Calculated properties

## breaking of the Si-N bond in a cluster model of SiBN, Si(NH2)3-NHBH2, on reaction with H3PO4 in the aqueous phase, explicit solvation by 3 further H2O, 1 mol dm⁻³ etchant, associative mechanism as an alternative to the lowest route found
PBE0-D3(BJ)/SMD//B3LYP-D4 results
remark: this method missed its lab check; ωB97M-V's Si-N barriers are far below those from measured etch rates
Gibbs energy of activation at 25 °C taken as the largest increase from the reactants or any preceding minimum: 108.5 kJ mol⁻¹

## clean (110) facet of Mo, Mo(CO)6 adsorbed on a full inhibitor layer of 1-octanethiol (bound by OctSH → C8H17S* + ½ H2; 5.9 per nm²), less one molecule per cell,, in-plane cell area 1.54 nm², pressure of the gas 10 Pa
transition-state theory on r2SCAN+rVV10 results
remark: not checked against measurements; the reference layer relaxed to a lower form; with estimated vibrations
log10 of the equilibrium site occupancy (fraction of sites) by the intact molecule at 250 °C, neglecting reactions: -9.2

## N on O's site in amorphous InGaZnO4, at an O site originally bonded to Ga at 1.82 Å, In at 2.10 Å, In at 2.11 Å, Fermi level at the conduction band minimum, against ½N2 and ½O2
DD-PBE0 results
remark: a learned potential made the glass; not checked against measurements, and a related check on crystals missed; one site in one model
energy required to form the defect in charge state +1: 6.29 eV
energy required to form the defect in charge state -1: 3.94 eV

## adsorbate-free GaAs(001) with the c(4×4)α structure, neutral Al atom on Ga's site, cell cross-section 1.28 nm² parallel to the surface
r2SCAN+rVV10 results
average aluminum–host bond length in the first atomic layer of the surface: 2.42 Å
mean Al–host bond length d_avg at a site in the third atomic layer: 2.48 Å
mean length of the Al atom's bonds to the host (in the fifth atomic layer): 2.45 Å
mean length of the Al atom's bonds to the host (in the seventh atomic layer): 2.45 Å
mean length of the Al atom's bonds to the host (in the ninth atomic layer): 2.45 Å

## amorphous hydrogenated carbon (a-C:H) containing 36 at.% hydrogen (C96H54 model), reaction C=C + H2O → C(OH)-CH of one molecule with one C=C bond, at one 1.34 Å bond picked as typical, with the attacked C bonded to 1 H and 2 C, and the double bond's other C to 1 H and 2 C at angles of 119° and 121° to the bond
r2SCAN on r2SCAN+rVV10 geometries results
remark: barely checked against measurements; the glass is a bond-switching model; probably about 0.2 eV too low, to judge by coupled cluster on molecules
transition-state energy relative to the gas-phase molecule and pristine glass: 2.81 eV
barrier height from the molecule's lowest-energy configuration adjacent to the bond: 2.53 eV

## α-cristobalite SiO2(101) with 4.9 Si-H per nm², etch step (*O)3SiH + H2O(g) → (*O)3Si(OH) + H2(g) (H2O replacing H), computational cell spanning 1.63 nm² in the surface plane
HSE06-D3(BJ)//r2SCAN+rVV10 results
calculated pre-reaction bandgap of the thin slab with surface states: 8.43 eV
slab HOMO energy vs. vacuum before the reaction step: -8.94 eV
E_LUMO (slab, before reaction, vs. vacuum): -0.51 eV
calculated E_gap (thin slab, incl. surface states, TS): 7.35 eV
calculated electronic gap of the thin product slab (surface states included, no gas-phase products present): 8.19 eV
E_HOMO − E_vac of the slab (after the step, any gaseous product desorbed): -8.90 eV

## amorphous multicomponent oxide with In, Ga and Zn cations in a mole ratio of 3:1:1, In atom (bonded to 5 O at 2.09 to 2.18 Å), melt-quench model no. 3, without defects
r²SCAN results
remark: such values missed their lab check, which had only other elements; a learned potential made the glass
nuclear quadrupole interaction constant C_Q(¹¹⁵In): 140 MHz
quadrupole asymmetry parameter η: 0.30

## gas-phase protolysis Ir(EtCp)(cod) + N2H4 → Ir(NH2NH)(cod) + EtCpH, EtCpH: 1-ethylcyclopentadiene, cod: 1,5-cyclooctadiene
ωB97M-V//ωB97X-D3(BJ) results
remark: this method missed its lab check on transition metals' reaction enthalpies
H(products) − H(reactants) at 298 K: 155.4 kJ mol⁻¹
ΔG of reaction at 100 °C and 1 bar: 144.7 kJ mol⁻¹
ΔG of reaction at 200 °C and 1 bar: 141.4 kJ mol⁻¹
ΔG of reaction at 300 °C and 1 bar: 138.0 kJ mol⁻¹
ΔG of reaction at 400 °C and 1 bar: 134.6 kJ mol⁻¹

## CHOH* dissociation to CH* and OH* on the Si termination of ZrSi2(021) (c < a < b setting)
harmonic transition-state theory on optB88-vdW//rev-vdW-DF2 results
remark: the same calculation in rev-vdW-DF2 missed its lab check on barriers
log10(k_f/s⁻¹) at 200 °C: 6.0
log10(k_f/s⁻¹) at 300 °C: 7.3
log10(k_f/s⁻¹) at 400 °C: 8.2
log10 of the reverse reaction rate per site in s⁻¹ at unit coverages and 300 °C: -11.3

## the gas-phase dissociation IrOF2⁻ → IrF2 + O⁻
ωB97M-V//ωB97X-D3(BJ) results
remark: not checked against measurements; unsure, as CCSD(T) disagrees; includes a large, rough spin-orbit shift
ΔE of dissociation at 0 K: 5.36 eV

## [Zr(OH)2(H2O)6]^2+ + H4SiO4 <=> [Zr(H3SiO4)(OH)(H2O)6]^2+ + H2O (aqueous), ligand, in any protonation state: silicate
ωB97M-V/C-PCM//B3LYP-D4 with no outer waters results
remark: not checked against measurements, and ωB97M-V/SMD's mean absolute error on binding constants is 8.1 log units
log K at 25 °C: 3.0

## gas-phase dissociative ionization e⁻ + SiEtCl → SiEt + Cl⁺ + 2 e⁻
PBE0-D3(BJ)//ωB97X-D3(BJ) results
remark: not checked against measurements
thermochemical threshold E_th(0 K): 17.47 eV

## gas-phase dissociation SiHMeCl2 → SiHMeCl + Cl
CCSD(T)//ωB97X-D3(BJ) results
remark: not checked against measurements
bond strength (BDE, 0 K): 4.83 eV

## gas-phase dissociative electron attachment e⁻ + RuCp(SiH3)(CO)2 → Ru(SiH3)(CO)2 + Cp⁻
ωB97M-V//ωB97X-D3(BJ) results
remark: not checked against measurements
thermochemical threshold E_th(0 K): 2.82 eV

## an isolated pair of neutral Sr and Os atoms, lowest electronic state found, classical scattering by the repulsive part of the potential, by centre-of-mass energy
scalar-relativistic LDA results
remark: not checked against measurements
elastic momentum-transfer cross section Q_m at 100 eV: 4.81 Å²
elastic momentum-transfer cross section Q_m at 300 eV: 3.22 Å²
elastic momentum-transfer cross section Q_m at 1000 eV: 1.88 Å²
elastic momentum-transfer cross section Q_m at 3000 eV: 1.04 Å²

## amorphous ZrO2, one N2 molecule, at one cell's lowest site, centred 2.21 Å from the nearest atom of the undisturbed glass, closest contact N to O 2.24 Å
r2SCAN+rVV10 results
remark: not checked against measurements; a learned potential made the glass; for the intact gas, which may also react with the glass
dissolution energy (referenced to the free gas, negative if favorable): 1.06 eV
zero-point energy correction to the solution energy: 0.08 eV

## the second transition state in the aqueous cleavage of the Si-O bond of Si(C3H7)(OH)2-OSiH3 (a cluster model of a low-k film or a silane's monolayer) by F⁻, 3 further explicit waters, etchant at 1 mol/L, associative path; at this point: Si-O breaks
B3LYP-D4/C-PCM results
r(Si–O_leaving): 2.278 Å
absolute value of the imaginary frequency: 171 cm^-1

## substitutional nitrogen impurity (N_O) in amorphous In-Ga-Zn-O of composition In:Ga:Zn = 2:1:2, O site with Zn–O = 2.01 Å and In–O = 2.08, 2.19, 2.24 Å before defect formation
HSE06 results
remark: a learned potential made the glass; not checked against measurements, and a related check on crystals missed; one site in one model
transition level (+1/−1) above E_v: 1.71 eV

## fluorinated m-HfO2(-111) with 18.3 F/nm², reaction Hf(CH3COO)* + F* + CH3COOH(g) → Hf(CH3COO)2* + HF(g) at a top Hf atom (originally bonded to already come out onto the surface, 6.3 Å from its site, and has 6 F), rebuilt surface structure, A_cell = 1.31 nm²
r2SCAN+rVV10 results
remark: not checked against measurements; a state may be metastable; crowded by its periodic images; the surface has many rebuilt forms, and lower ones may exist; the surface is metastable, as it has a lower form
ligand uptake energy (negative = exothermic): -0.53 eV

## the aqueous equilibrium [Co(C2HO4)(H2O)5]⁺ ⇌ [Co(C2O4)(H2O)4] + H2O + H⁺, ligand, in any protonation state: oxalate
ωB97M-V/SMD//B3LYP-D4 with 12 explicit outer waters results
remark: this method missed its lab check; the method's mean absolute error on like measurements is 1.6 log units
acid dissociation constant (pKa) at 25 °C: -1.7
standard reaction Gibbs energy at 25 °C: -9.6 kJ mol⁻¹

## As replacing Si at the (110) twin boundary in NiSi with the MnP structure, area per solute atom of 0.68 nm²
r²SCAN results
remark: not checked against measurements
ΔE_seg for the lowest-energy segregation site, bulk NiSi substitutional reference (negative = attractive): -0.16 eV

## (10-10) surface of AlN with one NH2 group bonded to each outermost aluminum and one hydrogen atom to each outermost nitrogen, band of the N-H stretch of weakly hydrogen-bonded NH bonded to three Al (2 modes per cell) at the reacting site before the step N-H* + HfCl4 → N-HfCl3* + HCl, cell covering 0.9 square nanometres
PBEsol results
d_avg of the bonds involved in the stretching mode: 1.044 Å

## trigonal Al3Pd2 (P-3m1), D513 structure, in tension along [0001], other stresses relaxed
r²SCAN results
σ_true (tension, ε = 1%): 2.32 GPa
σ_true (tension, ε = 2.5%): 5.42 GPa
σ_true (tension, ε = 5%): 9.41 GPa
σ_true (tension, ε = 7.5%): 12.3 GPa
σ_true (tension, ε = 10%): 14.3 GPa
σ_true (tension, ε = 12.5%): 15.7 GPa

## molybdenite (MoS2) (P63/mmc), titanium in an interstitial position (Ti_i)
r2SCAN+rVV10 with HSE06 band edges results
remark: a lower state may be missing; a charge may not be stable
q_max (stable charge states): 3 e

## MoOCl4 adsorbed on bare Co(0001), coverage 1.19 per nm², intact
r2SCAN+rVV10 results
remark: at best metastable, as a reacted form is lower in r2SCAN+rVV10
slab deformation energy: 0.35 eV
adsorbate preparation energy: 3.65 eV
E_int between the deformed adsorbate and surface: -8.32 eV
nonlocal vdW term of the adsorption energy: -0.85 eV
change in zero-point vibrational energy on adsorption: -0.02 eV
harmonic wavenumber of the highest-frequency adsorbate mode: 557 cm^-1

## wurtzite ZnO (P63mc), Sb on Zn's site, in its lowest form at each charge
r²SCAN results
remark: not checked against measurements
minimum eigenvalue of the elastic dipole tensor P(q = +3), electron chemical potential at the VBM (positive for a defect that expands the host): 14.6 eV
elastic dipole tensor, middle principal component, q = +3, E_F at VBM, positive if the defect expands the lattice: 21.9 eV
largest elastic dipole eigenvalue at charge +3, Fermi energy at the valence-band maximum (positive if the lattice expands): 21.9 eV

## dissociation of adsorbed MoO2Cl2 into adsorbed MoO2Cl and Cl on O-covered, Si-terminated tetragonal MoSi2(112) (12.1 O nm⁻²), 1.24 nm² of surface per periodic cell
harmonic transition-state theory on rev-vdW-DF2 results
remark: this method missed its lab check on clean surfaces' barriers; the surface itself rearranges; an adsorbed state may be short-lived; it may split as it lands; the layer has a lower arrangement that the search missed; the saddle has no imaginary mode on a rigid slab; the layer rearranges into a higher form than its reference, and a lower one may exist; may include a further rebuilding of the surface; DFT didn't follow the whole path
log10(k_f/s⁻¹) at 200 °C: -16.0
log10(k_f/s⁻¹) at 300 °C: -11.3
log10(k_f/s⁻¹) at 400 °C: -8.0

## OH-terminated amorphous TiO2 (4.1 OH nm⁻²), bis(ethylcyclopentadienyl)ruthenium adsorbed on a full inhibitor layer of acetic acid (bound by AcOH + OH* → C2H3O2* + H2O; 4.1 per nm²), in-plane cell area 1.46 nm², pressure of the gas 10 Pa
transition-state theory on rev-vdW-DF2//r2SCAN+rVV10 results
remark: not checked against measurements; one patch of a glass that a learned potential made; with estimated vibrations
log10 of the equilibrium site occupancy (fraction of sites) by the intact molecule at 250 °C, neglecting reactions: -6.6

## gas-phase EI fragmentation pathway CoOCl2 + e⁻ → CoCl2 + O⁺ + 2e⁻
B2GP-PLYP-D3(BJ)//ωB97X-D3(BJ) results
remark: not checked against measurements
thermochemical threshold E_th(0 K): 14.68 eV

## InMe3 adsorbed on fluorinated bixbyite In2O3(111), with 3.4 bridging F per nm², 0.56 intact molecules per nm²
ωB97M-V//r2SCAN+rVV10 results
remark: not checked against measurements; partly dissociated, with a bond stretched by over 18%; at best metastable, as a reacted form is lower in r2SCAN+rVV10; a bond of the surface opens
adsorption energy (negative if bound): -1.20 eV

## regular Si-O bond near the interface of orthorhombic Hf0.5Zr0.5O2(100) on amorphous SiO2, 0.6 Å into the amorphous SiO2 from interface 1, total charge 0, reaction: Si-O + H2 → Si-H + H-O
HSE06 results
remark: one path at one site in one model; may include a change elsewhere in the stack; not checked against measurements
formation energy of the initial state from the neutral site and gas-phase H2: -0.02 eV
E_TS − E(site⁰) − E(H2, gas): 2.72 eV
energy of the final state with respect to the neutral site plus free H2: 2.05 eV

## gas-phase dissociative electron attachment e⁻ + PtHMe3 → PtHMe2 + CH3⁻
r2SCAN-D4//ωB97X-D3(BJ) results
remark: not checked against measurements
thermochemical threshold E_th(0 K): 1.80 eV